DFT results

## Zn₃MgBa₂Ge₄ [P4̄m2]
r2SCAN results
DOS at E_F: 0.26 per eV per atom

## Zn₃WHf₄ [P4/mmm]
r2SCAN results
DOS at E_F: 0.45 per eV per atom

## SrRuIn4 [Pmma]
r2SCAN results
DOS at E_F: 0.61 per eV per atom

## Au₂PrSi₂ [I4/mmm]
r2SCAN results
DOS at E_F: 0.24 per eV per atom

## Ta₂Ba₃S₇ [Cmmm]
r2SCAN+rVV10 results
DOS at E_F: 0.26 per eV per atom

## Ni₁₃Pr₃B₂ [P6/mmm]
r2SCAN results
DOS at E_F: 0.52 per eV per atom

## Bi₂RhY [P4/nmm]
r2SCAN+rVV10 results
DOS at E_F: 0.50 per eV per atom

## RhY₅S₄ [I4/mmm]
r2SCAN results
DOS at E_F: 0.44 per eV per atom

## AlRu₅Sc₆ [Immm]
r2SCAN results
DOS at E_F: 0.38 per eV per atom

## Mg3ZnAl3Ge2 [P-62m]
r2SCAN results
DOS at E_F: 0.23 per eV per atom

## Ti₂ZrSi [Cmcm]
r2SCAN results
DOS at E_F: 0.93 per eV per atom

## Ru₂VTa [P4/mmm]
r2SCAN results
DOS at E_F: 0.86 per eV per atom